According to a mean-field microkinetic model on optB88-vdW//rev-vdW-DF2 (worse than guessing on published processes), thermal atomic layer deposition of Mo on Mo(110) from MoO2Br2 and SiH(CH3)3, with MoO2Br2 dosed first (doses: 10 Pa for 2 s then 100 Pa for 10 s, with 5 s purges) (remark: this model missed its lab check; some by-products' volatility is assumed; saturation is unsure, as dense layers rebuild the surface; no growth of Mo, with solid C favoured; that may be false, as this functional puts deposition too far uphill; not yet steady) has a net Mo growth per cycle (100 °C) of 0.00 atoms/nm².